## MgNaHBr2 [P2/m]
DFT (PBEsol) results
mean bond length between the Br site and its 2 nearest neighbours: 2.735 Å